Computed values

Compound & Space group & Case & Functional & Remark & Formation energy with Fermi level at valence band top (charge 0) [eV] \\
\hline
inverse spinel zinc orthostannate & P4₁22, no. 91 & B substitutional on Zn, substitutional 4a site bonded to 6 O, mean bond length at the site 2.13 Å, chemical-potential limit that minimises the formation energy, μ_B − μ_B(elemental) = -2.44 eV, μ_Zn − μ_Zn(elemental) = -0.48 eV & r2SCAN with HSE06 band edges + a hydrogenic model with r2SCAN's band mass & not checked against measurements & 1.99 \\